Compound	System	Theory	Remark	Thermochemical threshold at 0 K [eV]
gas-phase dissociative ionization e⁻ + MoO2(NH2)(iPr-amd) → MoO2(NH2)⁺ + iPr-amd + 2 e⁻	iPr-amd: N,N'-diisopropylacetamidinato	B2GP-PLYP-D3(BJ)//ωB97X-D3(BJ)	not checked against measurements	12.45
gas-phase dissociative electron attachment e⁻ + GeMe3(NCO) → GeMe3 + NCO⁻	-	CCSD(T)//ωB97X-D3(BJ)	not checked against measurements	1.04
the gas-phase ion-pair formation e⁻ + NbCl5(SMe2) → NbCl4(SMe2)⁺ + Cl⁻ + e⁻	-	PBE0-D3(BJ)//ωB97X-D3(BJ)	not checked against measurements	6.54
gas-phase dissociative ionization e⁻ + Hf(SiH3)(NMe2)3 → Hf(NMe2)3 + SiH3⁺ + 2 e⁻	-	PBE0-D3(BJ)//ωB97X-D3(BJ)	not checked against measurements	11.29
gas-phase ion-pair formation e⁻ + GeH3(NMe2) → GeH3⁻ + NMe2⁺ (rearranged) + e⁻	-	PBE0-D3(BJ)//ωB97X-D3(BJ)	not checked against measurements	7.18
gas-phase dissociative ionization e⁻ + CrO2H(NMe2) → CrO2(NMe2) + H⁺ + 2 e⁻	-	PBE0-D3(BJ)//ωB97X-D3(BJ)	not checked against measurements; the double hybrid and the other functionals disagree	15.80
gas-phase dissociative electron attachment e⁻ + SnMe3(NMe2) → SnMe2(NMe2)⁻ + CH3	-	CCSD(T)//ωB97X-D3(BJ)	not checked against measurements	1.08
gas-phase dissociative electron attachment e⁻ + VCl3(OSiMe3) → VCl3 + OSiMe3⁻	-	r²SCAN-D4//ωB97X-D3(BJ)	not checked against measurements	1.46